compound; system; method; remark; result
methylated a-SiO2 (SiOCH model) with 2.8 Si-CH3 and 1.4 OH per nm²; "reaction O-[C3H9Si]* + TaCl5 → O-TaCl4* + [C3H9Si]Cl at a full inhibitor layer of (dimethylamino)trimethylsilane (bound by SiMe3(NMe2) + H* → SiC3H9* + C2H7N; 0.7 per nm²), in-plane cell area 1.45 nm², pressure of the gas 10 Pa"; transition-state theory on optB88-vdW//r2SCAN+rVV10; "not checked against measurements; one patch of a glass that a learned potential made; the slab may have a lower form; with estimated vibrations"; "log10(r_net / s⁻¹) per site at 250 °C, competing reactions neglected -10.8; log10(r_net / s⁻¹) per site at 400 °C, competing reactions neglected -8.6; log10(r_net / s⁻¹) per site at 550 °C, competing reactions neglected -7.1"
β-Si3N4(0001) with 6.0 OH and 6.0 NH per nm²; reaction O-H* + Mo(cht)(CO)3 → O-Mo(CO)3(cht·H)* (Mo(cht)(CO)3 = tricarbonyl(cycloheptatriene)molybdenum), 1.50 nm² cell, gas at 10 Pa; transition-state theory on ωB97M-V//r2SCAN+rVV10; "r2SCAN+rVV10 missed its lab check on sticking probabilities; the product can fall back, so it assumes a further step that takes 1 s; the slab has a lower form; with estimated vibrations"; "log10(r_net / s⁻¹) per site at 150 °C, competing reactions neglected -9.8; log10(r_net / s⁻¹) per site at 250 °C, competing reactions neglected -8.7; log10(r_net / s⁻¹) per site at 350 °C, competing reactions neglected -9.5; log10(r_net / s⁻¹) per site at 450 °C, competing reactions neglected -10.4"
a-MoO3 with 4.1 OH/nm² (Mo native oxide model); "reaction Ru(tmm)(CO)3 → Ru(tmm)(CO)2* + CO (Ru(tmm)(CO)3 = tricarbonyl(trimethylenemethane)ruthenium) at a full inhibitor layer of 3-hexyne (bound by hexyne + H* → C6H11*; 2.7 per nm²), less one molecule per cell,, in-plane cell area 1.46 nm², pressure of the gas 10 Pa"; transition-state theory on optB88-vdW//r2SCAN+rVV10; "not checked against measurements; an unconfirmed saddle; one patch of a glass that a learned potential made; with estimated vibrations"; "log10(r_net / s⁻¹) per site at 150 °C, competing reactions neglected -11.4; log10(r_net / s⁻¹) per site at 250 °C, competing reactions neglected -9.3; log10(r_net / s⁻¹) per site at 350 °C, competing reactions neglected -7.8"
bare W(110); "reaction Zr(NMe2)4 → Zr(NMe2)3* + NMe2* (Zr(NMe2)4 = tetrakis(dimethylamido)zirconium) at a full inhibitor layer of (dimethylamino)trimethylsilane (bound by SiMe3(NMe2) → SiC5H14N* + ½ H2; 2.0 per nm²), 1.48 nm² cell, gas at 10 Pa"; transition-state theory on rev-vdW-DF2//r2SCAN+rVV10; "not checked against measurements; other bonds change too; the inhibitors move aside, over an unknown barrier; the product can fall back, so it assumes a further step that takes 1 s; with estimated vibrations"; "log10(r_net / s⁻¹) per site at 150 °C, competing reactions neglected -22.5; log10(r_net / s⁻¹) per site at 250 °C, competing reactions neglected -22.2; log10(r_net / s⁻¹) per site at 350 °C, competing reactions neglected -21.9"
AlN(0001) with θ(NH2) = 0.75 and θ(NH3) = 0.25 per top-layer Al atom; reaction Mo(C6H6)2 → Mo(C6H6)* + C6H6, in-plane cell area 1.00 nm², pressure of the gas 10 Pa; transition-state theory on r2SCAN+rVV10; "this method missed its lab check on sticking probabilities; a lower path may exist; a structure isn't fully relaxed; an upper limit; from a constrained structure, not a true saddle; the polar slab has an unscreened field; with estimated vibrations"; "log10(r_net / s⁻¹) per site at 150 °C, competing reactions neglected -20.9; log10(r_net / s⁻¹) per site at 250 °C, competing reactions neglected -17.0; log10(r_net / s⁻¹) per site at 350 °C, competing reactions neglected -14.3; log10(r_net / s⁻¹) per site at 450 °C, competing reactions neglected -12.3"
Ru(0001) (clean surface); "reaction Hf(NMe2)4 → Hf(NMe2)3* + NMe2* (Hf(NMe2)4 = tetrakis(dimethylamido)hafnium) at a full inhibitor layer of isopropanol (bound by iPrOH → C3H7O* + ½ H2; 3.8 per nm²), less one molecule per cell,, in-plane cell area 1.57 nm², pressure of the gas 10 Pa"; transition-state theory on r2SCAN+rVV10; "not checked against measurements; no saddle was found; the inhibitors move aside, over an unknown barrier; the product can fall back, so it assumes a further step that takes 1 s; the products lie above the transition state; with estimated vibrations"; "log10(r_net / s⁻¹) per site at 150 °C, competing reactions neglected -16.4; log10(r_net / s⁻¹) per site at 250 °C, competing reactions neglected -17.1; log10(r_net / s⁻¹) per site at 350 °C, competing reactions neglected -17.5"
bare Cu(111); "reaction [C4H10N]* + Ru(EtCp)2 → EtCp* + [C4H10N]Ru(EtCp) (Ru(EtCp)2 = bis(ethylcyclopentadienyl)ruthenium) at a full inhibitor layer of butylamine (bound by BuNH2 → C4H10N* + ½ H2; 6.1 per nm²), less one molecule per cell,, 1.48 nm² cell, gas at 10 Pa"; transition-state theory on r2SCAN+rVV10; "not checked against measurements; a higher saddle may lie on the way; an inhibitor lifts off the surface, over an unknown barrier; from a constrained structure, not a true saddle; includes a rearrangement of the surface; the reference layer relaxed to a lower form; the top may be a constrained point on the way into the layer; with estimated vibrations"; "log10(r_net / s⁻¹) per site at 150 °C, competing reactions neglected -29.6; log10(r_net / s⁻¹) per site at 250 °C, competing reactions neglected -23.2; log10(r_net / s⁻¹) per site at 350 °C, competing reactions neglected -18.9"
bare Co(0001); "reaction Hf(NMe2)4 → Hf(NMe2)3* + NMe2* (Hf(NMe2)4 = tetrakis(dimethylamido)hafnium) at a full inhibitor layer of acetylacetone (enol) (bound by Hacac → C5H7O2* + ½ H2; 2.7 per nm²), 1.47 nm² cell, gas at 10 Pa"; transition-state theory on rev-vdW-DF2//r2SCAN+rVV10; "not checked against measurements; a structure isn't fully relaxed; from a constrained structure, not a true saddle; the final products' energy is unknown; with estimated vibrations"; "log10(r_net / s⁻¹) per site at 150 °C, competing reactions neglected -43.9; log10(r_net / s⁻¹) per site at 250 °C, competing reactions neglected -36.6; log10(r_net / s⁻¹) per site at 350 °C, competing reactions neglected -31.5"
bare TiSi2(001) in the C54 phase; reaction Si(nPr)(OMe)3 → Si(nPr)(OMe)2* + OMe* (Si(nPr)(OMe)3 = trimethoxy(propyl)silane), in-plane cell area 1.57 nm², pressure of the gas 10 Pa; transition-state theory on rev-vdW-DF2//r2SCAN+rVV10; "this method missed its lab check on sticking probabilities; a lower, reacted state exists; includes a rearrangement of the surface; other bonds change too; the product can fall back, so it assumes a further step that takes 1 s; the slab has a lower form"; "log10(r_net / s⁻¹) per site at 150 °C, competing reactions neglected 2.9; log10(r_net / s⁻¹) per site at 250 °C, competing reactions neglected 2.5; log10(r_net / s⁻¹) per site at 350 °C, competing reactions neglected 0.9; log10(r_net / s⁻¹) per site at 450 °C, competing reactions neglected -1.4"
clean Si0.5Ge0.5(100)-p(2×2) with buckled dimers; reaction SiH4 → SiH3* + H*, in-plane cell area 1.22 nm², pressure of the gas 10 Pa; transition-state theory on optB88-vdW//r2SCAN+rVV10; "r2SCAN+rVV10 missed its lab check on sticking probabilities; a lower path may exist; one random arrangement of the alloy"; "log10(r_net / s⁻¹) per site at 150 °C, competing reactions neglected -0.5; log10(r_net / s⁻¹) per site at 250 °C, competing reactions neglected -0.1; log10(r_net / s⁻¹) per site at 350 °C, competing reactions neglected 0.2; log10(r_net / s⁻¹) per site at 450 °C, competing reactions neglected 0.0"
adsorbate-free (111) surface of CoSi2 whose outermost trilayer is Si-Co-Si; "reaction Hf(NMe2)4 → C8H23HfN4* + H* (by C-H scission; Hf(NMe2)4 = tetrakis(dimethylamido)hafnium), in-plane cell area 1.10 nm², pressure of the gas 10 Pa"; transition-state theory on r2SCAN+rVV10; "this method missed its lab check on sticking probabilities; assumes that the H is carried off; with estimated vibrations"; "log10(r_net / s⁻¹) per site at 150 °C, competing reactions neglected -1.2; log10(r_net / s⁻¹) per site at 250 °C, competing reactions neglected 1.6; log10(r_net / s⁻¹) per site at 350 °C, competing reactions neglected 3.3; log10(r_net / s⁻¹) per site at 450 °C, competing reactions neglected 3.9"
a-TiO2 slab with 4.1 surface OH per nm²; "reaction O-H* + Ru(EtCp)2 → O-Ru(EtCp)* + EtCpH (Ru(EtCp)2 = bis(ethylcyclopentadienyl)ruthenium) at a full inhibitor layer of pyridine (bound by pyridine + H* → C5H6N*; 1.4 per nm²), less one molecule per cell,, in-plane cell area 1.46 nm², pressure of the gas 10 Pa"; transition-state theory on rev-vdW-DF2//r2SCAN+rVV10; "not checked against measurements; one patch of a glass that a learned potential made; with estimated vibrations"; "log10(r_net / s⁻¹) per site at 150 °C, competing reactions neglected -12.9; log10(r_net / s⁻¹) per site at 250 °C, competing reactions neglected -10.7; log10(r_net / s⁻¹) per site at 350 °C, competing reactions neglected -9.2"
Si(100) (2×1) reconstructed surface with every dimer atom capped by one H; reaction Si-H* + Hf(MeCp)2Me2 → Si-Me* + HfH(MeCp)2Me (Hf(MeCp)2Me2 = dimethylbis(methylcyclopentadienyl)hafnium), in-plane cell area 1.18 nm², pressure of the gas 10 Pa; transition-state theory on r2SCAN+rVV10; "this method missed its lab check on sticking probabilities; crowded by its periodic images; with estimated vibrations"; "log10(r_net / s⁻¹) per site at 150 °C, competing reactions neglected -10.6; log10(r_net / s⁻¹) per site at 250 °C, competing reactions neglected -9.0; log10(r_net / s⁻¹) per site at 350 °C, competing reactions neglected -7.9; log10(r_net / s⁻¹) per site at 450 °C, competing reactions neglected -7.1"
a-HfO2 slab with 6.7 surface OH per nm²; "reaction O-H* + HfCp2Cl2 → O-Hf(C5H5)2Cl* + HCl (HfCp2Cl2 = dichlorobis(cyclopentadienyl)hafnium) at a full inhibitor layer of butanethiol (bound by BuSH + OH* → C4H9S* + H2O; 3.3 per nm²), less one molecule per cell,, in-plane cell area 1.19 nm², pressure of the gas 10 Pa"; transition-state theory on ωB97M-V//r2SCAN+rVV10; "not checked against measurements; from a constrained structure, not a true saddle; one patch of a glass that a learned potential made; with estimated vibrations"; "log10(r_net / s⁻¹) per site at 150 °C, competing reactions neglected 4.1; log10(r_net / s⁻¹) per site at 250 °C, competing reactions neglected 3.9; log10(r_net / s⁻¹) per site at 350 °C, competing reactions neglected 3.6"
amorphous Al2O3 with 7.2 OH per nm²; "reaction [C2H3O2]* + Ru(EtCp)2 → EtCp* + [C2H3O2]Ru(EtCp)* (Ru(EtCp)2 = bis(ethylcyclopentadienyl)ruthenium) at a full inhibitor layer of acetic acid (bound by AcOH + OH* → C2H3O2* + H2O; 5.4 per nm²), 1.11 nm² cell, gas at 10 Pa"; transition-state theory on rev-vdW-DF2//r2SCAN+rVV10; "not checked against measurements; crowded by its periodic images; from a constrained structure, not a true saddle; one patch of a glass that a learned potential made; the final products' energy is unknown; the reference layer relaxed to a lower form; the slab has a lower form; with estimated vibrations"; "log10(r_net / s⁻¹) per site at 150 °C, competing reactions neglected -56.3; log10(r_net / s⁻¹) per site at 250 °C, competing reactions neglected -46.0; log10(r_net / s⁻¹) per site at 350 °C, competing reactions neglected -39.0"
bare TiN(100); "reaction Mo(NtBu)2(NMe2)2 → C12H29MoN4* + H* (by C-H scission, with the H going to the surface's N; Mo(NtBu)2(NMe2)2 = bis(tert-butylimido)bis(dimethylamido)molybdenum), 1.78 nm² cell, gas at 10 Pa"; transition-state theory on rev-vdW-DF2//r2SCAN+rVV10; "this method missed its lab check on sticking probabilities; other bonds change too; the product can fall back, so it assumes a further step that takes 1 s; the product is barely a minimum; with estimated vibrations"; "log10(r_net / s⁻¹) per site at 150 °C, competing reactions neglected -19.3; log10(r_net / s⁻¹) per site at 250 °C, competing reactions neglected -15.3; log10(r_net / s⁻¹) per site at 350 °C, competing reactions neglected -12.5; log10(r_net / s⁻¹) per site at 450 °C, competing reactions neglected -10.5"
Mo(110) (clean surface); "reaction MoO2Cl2 → MoO2Cl* + Cl* at a full inhibitor layer of hexamethyldisilazane (bound by SiMe3(NHSiMe3) → SiC3H10N* + SiC3H9*; 1.3 per nm²), in-plane cell area 1.54 nm², pressure of the gas 10 Pa"; transition-state theory on rev-vdW-DF2//r2SCAN+rVV10; "not checked against measurements; an unconfirmed saddle; the adsorbed precursor is ionized, so this holds only at about one per cell; the inhibitors move aside, over an unknown barrier; with estimated vibrations"; "log10(r_net / s⁻¹) per site at 250 °C, competing reactions neglected 4.2; log10(r_net / s⁻¹) per site at 400 °C, competing reactions neglected 4.2; log10(r_net / s⁻¹) per site at 550 °C, competing reactions neglected 4.1"
amorphous Si2N2O with 1.7 NH2, 3.4 OH and 3.4 NH per nm²; reaction O-H* + Ru(EtCp)2 → O-Ru(EtCp)* + EtCpH (Ru(EtCp)2 = bis(ethylcyclopentadienyl)ruthenium), 1.18 nm² cell, gas at 10 Pa; transition-state theory on HSE06-D3(BJ)//r2SCAN+rVV10; "r2SCAN+rVV10 missed its lab check on sticking probabilities; its edge-sharing tetrahedra may be unusually reactive; one patch of a glass that a learned potential made; the slab has a lower form"; "log10(r_net / s⁻¹) per site at 150 °C, competing reactions neglected -20.4; log10(r_net / s⁻¹) per site at 250 °C, competing reactions neglected -15.6; log10(r_net / s⁻¹) per site at 350 °C, competing reactions neglected -12.5; log10(r_net / s⁻¹) per site at 450 °C, competing reactions neglected -10.7"
disordered RuO2 layer on Ru(0001), with 3.8 OH per nm² (a model of ruthenium's native oxide); reaction HfCl4 → HfCl3* + Cl*, 1.57 nm² cell, gas at 10 Pa; transition-state theory on rev-vdW-DF2//r2SCAN+rVV10; "this method missed its lab check on sticking probabilities; a structure isn't fully relaxed; from a constrained structure, not a true saddle; includes a change of the surface's moments; its electronic state is in doubt; one patch of a glass that a learned potential made; the product can fall back, so it assumes a further step that takes 1 s; with estimated vibrations"; "log10(r_net / s⁻¹) per site at 150 °C, competing reactions neglected 4.0; log10(r_net / s⁻¹) per site at 250 °C, competing reactions neglected 3.3; log10(r_net / s⁻¹) per site at 350 °C, competing reactions neglected 1.6; log10(r_net / s⁻¹) per site at 450 °C, competing reactions neglected -0.6"
wurtzite-structure (B4) CoO(0001) with 5.7 bridging OH per nm², standing in for the native oxide of cobalt; reaction O-H* + HfCl4 → O-HfCl3* + HCl, in-plane cell area 1.40 nm², pressure of the gas 10 Pa; transition-state theory on r2SCAN+rVV10; "this method missed its lab check on sticking probabilities; includes a rearrangement of the surface; other bonds change too; the products lie above the transition state; the saddle covers only an earlier part of the step; the saddle covers only part of the step; with estimated vibrations"; "log10(r_net / s⁻¹) per site at 150 °C, competing reactions neglected 2.8; log10(r_net / s⁻¹) per site at 250 °C, competing reactions neglected 4.1; log10(r_net / s⁻¹) per site at 350 °C, competing reactions neglected 4.1; log10(r_net / s⁻¹) per site at 450 °C, competing reactions neglected 4.0"
amorphous WO3 with 4.1 OH per nm² (a model of tungsten's native oxide); reaction O-H* + MoO2Br2 → O-MoO2Br* + HBr, 1.46 nm² cell, gas at 10 Pa; transition-state theory on r2SCAN+rVV10; "this method missed its lab check on sticking probabilities; one patch of a glass that a learned potential made"; "log10(r_net / s⁻¹) per site at 150 °C, competing reactions neglected 1.0; log10(r_net / s⁻¹) per site at 250 °C, competing reactions neglected 0.5; log10(r_net / s⁻¹) per site at 350 °C, competing reactions neglected 0.3; log10(r_net / s⁻¹) per site at 450 °C, competing reactions neglected 0.1"